formula & symmetry & method & remark & highest Γ-point phonon frequency [cm^-1] \\
\hline
tetragonal Sr$_2$TiMnO$_6$ & No. 123 & PET-OMat-S (machine-learned potential) & not the ground state; without LO-TO splitting & 656 \\